Q: What does PBEsol on HSE06 geometries give for As on Si's site next to Ge on Si's site in α-quartz SiO2 in P3221 (charge 0, spin 1/2, about C1 symmetry, nucleus: O with 1 Si at 1.62 Å and 1 As at 1.74 Å, 1.74 Å from the atom with the most spin) (remark: this charge is never the stable one)?
A: The isotropic hyperfine parameter a for ¹⁷O is -58.0 MHz, the ¹⁷O anisotropic hfi parameter (A∥ − a)/2 is -4.87 MHz, the eQV_zz/h at the ¹⁷O nucleus is -7.55 MHz and the net spin within the atom's Voronoi cell is 0.031 electrons.

Task: estimate the HSE result for N on O's site next to N on O's site in monoclinic HfO2 in P21/c (charge +1, spin 1/2, on the O site with 3 Hf at a mean 2.08 Å and the O site with 3 Hf at a mean 2.08 Å, about C1 symmetry, nucleus: O with 3 Hf at 2.05 to 2.11 Å, 2.72 Å from the atom with the most spin).
Answer: isotropic hyperfine parameter a for ¹⁷O -6.67 MHz, ¹⁷O anisotropic hfi parameter (A∥ − a)/2 -3.33 MHz, eQV_zz/h at the ¹⁷O nucleus -0.89 MHz, asymmetry parameter η 0.63, net spin within the atom's Voronoi cell 0.019 electrons and local s-channel spin population (PAW-sphere projection) 0.001 electrons